Y4In3Ga [P4/mmm] / DFT (r2SCAN) / stiffness matrix element C11 79.2 GPa / stiffness matrix element C12 53.8 GPa / stiffness matrix element C13 58.1 GPa / stiffness matrix element C33 72.4 GPa / stiffness matrix element C44 49.0 GPa / stiffness matrix element C66 50.5 GPa
Sr10MgRu4O20 [I4/m] / DFT (r2SCAN) / formation energy per atom -2.47 eV atom⁻¹
AgAlTeS [I212121] / hybrid DFT (HSE06) / calculated smallest direct band-gap energy E_g,dir 2.13 eV / calculated band gap with SOC 1.89 eV / calculated minimum vertical band gap in the presence of SOC 2.02 eV
ScPt2Sn [Cmcm] / DFT (r2SCAN) / electronic DOS at the Fermi energy 0.31 per eV per atom
Zr3Ni6Si2 [Im-3m] / DFT (r2SCAN) / zirconium 4d occupation number per atom 3.1 / barycentre of the filled part of the Zr 4d band referenced to the Fermi energy -2.41 eV / nickel 3d occupation number per atom 8.8 / barycentre of the filled part of the Ni 3d band referenced to the Fermi energy -2.40 eV / silicon 3p occupation number per atom 3.2 / barycentre of the filled part of the Si 3p band referenced to the Fermi energy -4.08 eV
FrTcO4 [I41/amd] / DFT (r2SCAN) / average Bader volume per Fr atom 40.1 Å^3 / average Bader volume per Tc atom 11.8 Å^3 / average Bader volume per O atom 19.6 Å^3
CaHgSn [P63/mmc] / DFT (r2SCAN) / partial DOS of Ca 3d states at E_F per eV and Ca atom 0.14 / partial DOS of Hg 5d states at E_F per eV and Hg atom 0.013 / partial DOS of Sn 5s states at E_F per eV and Sn atom 0.023 / partial DOS of Sn 5p states at E_F per eV and Sn atom 0.21
Ba2Cu2RhF12 [P-1] / DFT (r2SCAN) / stiffness matrix element C11 92.2 GPa / stiffness matrix element C12 51.8 GPa / stiffness matrix element C13 50.8 GPa / stiffness matrix element C22 106 GPa / stiffness matrix element C23 45.9 GPa / stiffness matrix element C33 87.7 GPa
Sc6NiAl2 [P-62m] / DFT (r2SCAN) / Ni magnetic moment 0.12 μB / Al magnetic moment -0.07 μB
K2NaHTe [P4/mmm] / r2SCAN+rVV10 / hole effective mass in the ab plane 5.2 m_e / m_h* along c 0.38 m_e
Ca3Mg2Zn2 [C2/m] / DFT (r2SCAN) / electronic DOS at the Fermi energy 0.64 per eV per atom
Na2GaAlSe4 [I-4] / r2SCAN+rVV10 / ΔE_hull 6 meV atom⁻¹ / E_coh 3.58 eV atom⁻¹ / ρ 3.71 g/cm^3
Co3Ni7 [C2/m] / DFT (r2SCAN) / formation energy per atom 0.00 eV atom⁻¹
Mg3Al [Pm-3m] / DFT (r2SCAN) / ħω_p 7.70 eV / v_F,rms 11.1 ×10⁵ m/s / ρλ 9.52 ×10⁻¹⁶ Ω m²
AuSbAs2 [C2/m] / DFT (r2SCAN) / shortest As–As distance 2.47 angstrom / Au–As nearest-neighbor distance 2.64 angstrom / Au–Sb nearest-neighbor distance 2.89 angstrom
Sc6BiSb2Te3 [C2/m] / r2SCAN+rVV10 / worst-axis ρ_0λ 23.0 ×10⁻¹⁶ Ω m²
C8H8Cl4N4Zn [Cmcm] / r2SCAN+rVV10 / calculated bandgap 3.26 eV
Ca2RhPt3Si4 [P-4m2] / DFT (r2SCAN) / average net Bader charge per Ca atom 1.42 e / average net Bader charge per Rh atom -0.77 e / average net Bader charge per Pt atom -1.86 e / average net Bader charge per Si atom 0.88 e
Sr4PtZn3 [Pmm2] / DFT (r2SCAN) / calculated band gap with SOC 0.00 eV
RbCuHfTe2S [Cmcm] / r2SCAN+rVV10 / modulus of the copper nuclear quadrupole coupling e²Qq/h 15.8 MHz / maximum copper nuclear quadrupole resonance (NQR) frequency 8.59 MHz / EFG tensor eigenvalue V_zz for Hf -6.30 ×10²¹ V/m² / electric field gradient asymmetry η at the hafnium nucleus 0.03 / modulus of the hafnium nuclear quadrupole coupling e²Qq/h 514 MHz / maximum hafnium nuclear quadrupole resonance (NQR) frequency 110 MHz
Zn4GaSn [F-43m] / DFT (r2SCAN) / L* (CIELAB colour) 96 / a* coordinate in CIELAB color space 0.00 / colour coordinate b* 0.00 / chroma in the CIE L*a*b* colour space 0.00
ScCoGa2 [Cmcm] / DFT (r2SCAN) / average Bader volume per Sc atom 11.2 Å^3 / average Bader volume per Co atom 15.7 Å^3 / average Bader volume per Ga atom 17.1 Å^3
Rb3Na2UF9 [P-3m1] / r2SCAN+U / conduction-band density-of-states effective mass 28 m_e / effective density of states at the conduction band edge at 300 K 3.7e+21 cm⁻³ / energy offset of the next same-spin conduction band 0.00 eV / energy of the opposite-spin conduction band minimum above the CBM 0.60 eV / m*_DOS,h 22 m_e / effective density of states in the valence band at 300 K 2.6e+21 cm⁻³
Zr2NiSi [P21/m] / DFT (r2SCAN) / calculated bandgap 0.00 eV